Task: estimate the GGA-PBEsol result for rhombohedral CdTl₄P₄Se (R3m) (+2.4% uniaxial strain along [1-100]).
Answer: calculated band gap 0.00 eV

Task: estimate the MS2 result for orthorhombic Pb₃SnS₂Se₂ (Pmm2) (remark: doubtful: the gap is so narrow that the bands may be crossed or inverted).
Answer: calculated band gap 0.06 eV

Q: What does B1WC give for monoclinic RuFeP₄ (P2/m)?
A: The calculated band gap is 1.31 eV.

Task: estimate the HSE06 hybrid DFT result for Pt5Cu (Amm2).
Answer: calculated band gap 0.00 eV

Q: What does DFT-LDA give for trigonal AlSiO₃ (P3̄1m) (+0.5% biaxial strain in the (0001) plane)?
A: The calculated band gap is 5.08 eV.

Task: estimate the LDA+U result for rhombohedral CsMnF₆ (R3̄m).
Answer: calculated band gap 0.00 eV

Q: What does DFT-LDA give for monoclinic P₄S₉ (P2₁/c) (+2% uniaxial strain along [100])?
A: The calculated band gap is 2.38 eV.

Q: What does DFT-LDA give for Ba4Bi2S (I4/mmm) (at 4.5 GPa)?
A: The calculated band gap is 0.31 eV.

Q: What does MS-PBEl give for tetragonal ZrNbPt₁₂Sb₂ (I4/mmm)?
A: The calculated band gap is 0.00 eV.

Task: estimate the BLYP result for orthorhombic HfTi₂C₄ (Immm).
Answer: calculated band gap 0.00 eV

Task: estimate the DFT-LDA result for monoclinic ZrSeTe (C2/m).
Answer: calculated band gap 0.00 eV

Task: estimate the TM result for monoclinic VHf₂SeS₅ (Cm) (at 3 GPa).
Answer: calculated band gap 0.00 eV

Task: estimate the evGW0@r2SCAN result for pyrite-type NiF₂.
Answer: calculated band gap 6.93 eV
Experimentally, NiF2 (P42/mnm) has a band gap of 9.0 eV.

Task: estimate the DD-r2SCANH result for hexagonal LaSH (P6̄m2) (at 3 GPa).
Answer: calculated band gap 3.15 eV

Task: estimate the r2SCANh result for BiHBrI (P3m1).
Answer: calculated band gap 1.40 eV

Task: estimate the rev-vdW-DF2 result for trigonal W₂MoVTe₈ (P3m1) (+0.75% biaxial strain in the (0001) plane).
Answer: calculated band gap 0.00 eV

Task: estimate the HISS result for monoclinic CoCu₂Al₄ (C2/m) (+3% biaxial strain in the (001) plane, other dimensions held).
Answer: calculated band gap 0.00 eV

Task: estimate the DFT-LDA result for 3C-SiC.
Answer: calculated band gap 1.29 eV
Experiment gives SiC (F-43m) a band gap of 2.3 eV (β (cubic, 3C)).

Q: What does optPBE-vdW give for rhombohedral MnFeCoNi (R3m) (+4.5% biaxial strain in the (0001) plane, other dimensions held)?
A: The calculated band gap is 0.00 eV.

Q: What does GGA-PBEsol give for orthorhombic Cd₃Zn₂Se₄Te (Imm2)?
A: The calculated band gap is 0.30 eV.

Task: estimate the GGA-PBEsol result for tetragonal Li₄UO₅ (I4/m) (+0.75% biaxial strain in the (001) plane).
Answer: calculated band gap 2.12 eV

Task: estimate the vdW-DF2 result for Cr2Se3 (P-31c) (+3% biaxial strain in the (0001) plane).
Answer: calculated band gap 0.00 eV

Q: What does r2SCAN meta-GGA give for hexagonal HfCo₆Ge₆ (P6/mmm) (+1.6% biaxial strain in the (10-10) plane)?
A: The calculated band gap is 0.00 eV.

Task: estimate the HSE06 hybrid DFT result for antipolar orthorhombic HfO₂ (+1.5% shear strain between [001] and [010]).
Answer: calculated band gap 6.01 eV
Experimentally, unstrained HfO2 (amorphous) has a band gap of 5.7 eV (electron energy loss spectroscopy).